Formula, Symmetry, Case, Functional, Mean outward shift of the defect site's first shell of neighbours [Å], Largest shift of a host atom [Å]
ordered Sc0.75Al0.25N, C2/m, "neutral Sc-on-Al antisite, 32-atom host supercell", GGA-PBEsol, 0.062, 0.075
CuZnO2, Pmma, "neutral Cu-on-Zn antisite, 32-atom host supercell", GGA-PBEsol, -0.013, 0.250
Au3PS3, R3c, "neutral P vacancy defect, 28-atom host supercell", GGA-PBEsol, -0.066, 0.497
Na3H6VO7, R3, "neutral O vacancy defect (4-fold site), 34-atom host supercell", GGA-PBE, 0.259, 0.259